| Compound | Case | Functional | Remark | Result |
|---|---|---|---|---|
| isolated system of one neutral chlorine atom and one neutral argon atom | lowest electronic state found, relative to the separate atoms | scalar-relativistic r2SCAN | not checked against measurements | E_int at R = 2.8 Å 0.000 eV; E_int at R = 3 Å -0.030 eV |
| an isolated pair of neutral Ge and Br atoms | lowest electronic state found, relative to the separate atoms | scalar-relativistic r2SCAN | not checked against measurements | E_int at R = 0.25 Å 11325.4 eV; E_int at R = 0.3 Å 7341.4 eV; E_int at R = 0.35 Å 4884.1 eV; E_int at R = 0.4 Å 3410.8 eV; E_int at R = 0.45 Å 2440.2 eV; E_int at R = 0.5 Å 1777.0 eV |
| an isolated pair of neutral Ne and Ge atoms | lowest electronic state found, relative to the separate atoms | scalar-relativistic LDA | not checked against measurements | E_int at R = 0.45 Å 870.6 eV; E_int at R = 0.5 Å 640.0 eV; E_int at R = 0.6 Å 369.0 eV; E_int at R = 0.7 Å 225.5 eV; E_int at R = 0.8 Å 135.3 eV; E_int at R = 0.9 Å 80.25 eV |
| isolated system of one neutral iron atom and one neutral arsenic atom | lowest electronic state found, relative to the separate atoms | scalar-relativistic MP2 | not checked against measurements | E_int at R = 1.6 Å 4.717 eV; E_int at R = 1.8 Å 1.100 eV; E_int at R = 2 Å -0.314 eV |
| isolated system of one neutral calcium atom and one neutral scandium atom | lowest electronic state found, relative to the separate atoms | scalar-relativistic PBE0 | not checked against measurements | E_int at R = 1.1 Å 58.29 eV; E_int at R = 1.2 Å 39.89 eV; E_int at R = 1.3 Å 27.45 eV; E_int at R = 1.4 Å 18.86 eV; E_int at R = 1.5 Å 12.94 eV; E_int at R = 1.6 Å 8.911 eV |
| isolated system of one neutral niobium atom and one neutral tellurium atom | lowest electronic state found, relative to the separate atoms | scalar-relativistic ωB97M-V | not checked against measurements | E_int at R = 1.4 Å 52.97 eV; E_int at R = 1.5 Å 34.86 eV; E_int at R = 1.6 Å 22.38 eV; E_int at R = 1.8 Å 7.391 eV; E_int at R = 2 Å 0.412 eV; E_int at R = 2.2 Å -2.524 eV |
| isolated system of one neutral rubidium atom and one neutral tin atom | lowest electronic state found, relative to the separate atoms | scalar-relativistic MP2 | not checked against measurements | E_int at R = 2.6 Å -0.110 eV; E_int at R = 2.8 Å -0.844 eV |
| an isolated pair of neutral Ca and Ni atoms | lowest electronic state found, relative to the separate atoms | scalar-relativistic PBE0 | not checked against measurements | E_int at R = 1.8 Å -0.208 eV; E_int at R = 2 Å -0.699 eV |
| isolated system of one neutral scandium atom and one neutral titanium atom | lowest electronic state found, relative to the separate atoms | scalar-relativistic CCSD(T) | not checked against measurements | E_int at R = 0.7 Å 308.0 eV; E_int at R = 0.8 Å 180.3 eV; E_int at R = 0.9 Å 114.1 eV; E_int at R = 1 Å 73.57 eV; E_int at R = 1.1 Å 47.23 eV; E_int at R = 1.2 Å 30.19 eV |
| isolated system of one neutral manganese atom and one neutral hafnium atom | lowest electronic state found, relative to the separate atoms | scalar-relativistic ωB97M-V | not checked against measurements; lacks spin-orbit coupling, which matters here | E_int at R = 1.6 Å 4.633 eV; E_int at R = 1.8 Å 1.814 eV; E_int at R = 2 Å 0.593 eV |
| isolated system of one neutral strontium atom and one neutral iridium atom | lowest electronic state found, relative to the separate atoms | scalar-relativistic Hartree-Fock | not checked against measurements | E_int at R = 0.35 Å 9916.8 eV; E_int at R = 0.4 Å 6829.3 eV; E_int at R = 0.45 Å 4805.5 eV; E_int at R = 0.5 Å 3403.4 eV; E_int at R = 0.6 Å 1808.5 eV; E_int at R = 0.7 Å 1043.5 eV |
| isolated system of one neutral xenon atom and one neutral cesium atom | lowest electronic state found, relative to the separate atoms | scalar-relativistic CCSD(T) | not checked against measurements | E_int at R = 0.9 Å 550.2 eV; E_int at R = 1 Å 368.2 eV; E_int at R = 1.1 Å 255.7 eV; E_int at R = 1.2 Å 182.7 eV; E_int at R = 1.3 Å 133.2 eV; E_int at R = 1.4 Å 98.16 eV |
| isolated system of one neutral aluminum atom and one neutral iodine atom | lowest electronic state found, relative to the separate atoms | scalar-relativistic LDA | not checked against measurements | E_int at R = 0.25 Å 7355.7 eV; E_int at R = 0.3 Å 4901.0 eV; E_int at R = 0.35 Å 3399.4 eV; E_int at R = 0.4 Å 2397.8 eV; E_int at R = 0.45 Å 1735.9 eV; E_int at R = 0.5 Å 1289.7 eV |
| an isolated pair of neutral O and V atoms | lowest electronic state found, relative to the separate atoms | scalar-relativistic ωB97M-V | not checked against measurements | E_int at R = 0.9 Å 33.76 eV; E_int at R = 1 Å 17.07 eV; E_int at R = 1.1 Å 6.918 eV; E_int at R = 1.2 Å 0.600 eV; E_int at R = 1.3 Å -3.170 eV; E_int at R = 1.4 Å -5.187 eV |
| isolated system of one neutral phosphorus atom and one neutral xenon atom | lowest electronic state found, relative to the separate atoms | scalar-relativistic ωB97M-V | not checked against measurements | E_int at R = 1.2 Å 77.17 eV; E_int at R = 1.3 Å 53.63 eV; E_int at R = 1.4 Å 36.90 eV; E_int at R = 1.5 Å 25.20 eV; E_int at R = 1.6 Å 17.16 eV; E_int at R = 1.8 Å 7.995 eV |
| an isolated pair of neutral Ni and Os atoms | lowest electronic state found, relative to the separate atoms | scalar-relativistic r2SCAN | not checked against measurements; lacks spin-orbit coupling, which matters here | E_int at R = 1 Å 140.5 eV; E_int at R = 1.1 Å 83.51 eV; E_int at R = 1.2 Å 49.50 eV; E_int at R = 1.3 Å 29.05 eV; E_int at R = 1.4 Å 16.68 eV; E_int at R = 1.5 Å 8.775 eV |